Computed values

- thortveitite-type As2Mg2O7 [C2/m]: PBE minimum first-shell distance around Mg 2.071 Å, first-shell Mg bond distance (max.) 2.225 Å
- Hf3N5Nb2 [R-3m], -0.5% uniaxial deformation along [1-100]: PET-OMat-S (machine-learned potential) E_strained − E_unstrained 0.187 meV atom⁻¹, axial stress under uniaxial loading (tensile positive) -1.168 GPa
- InN4Sc2Y [I-4m2], -1% uniaxial deformation along [110]: PBEsol (remark: without LO-TO splitting) top zone-centre optical mode 501 1/cm
- GaSn [P6_3/mmc]: PBE cell length a 4.412 Å, cell length c 5.941 Å, density 6.249 g cm⁻³, average nearest-neighbor distance 2.949 Å
- Ga6SSe5 [Cm]: r2SCAN+D3(BJ) m_h* (harmonic average over directions) 0.338 m₀
- Cu2PtRh [P4/mmm]: PBEsol (remark: without LO-TO splitting) top zone-centre optical mode 242 1/cm
- ordered Mg0.5Cd0.25Zn0.25O [P4/mmm]: revTPSS (remark: doubtful: it includes the strain energy of another functional's geometry) heat of formation -1.88 eV atom⁻¹
- tetragonal perovskite BaO3Ti, biaxially strained by -1.5% in the (001) plane: HSE06 calculated electronic band gap 3.39 eV [experiment: unstrained BaO3Ti (P4mm): band gap 3.1 eV (bulk)]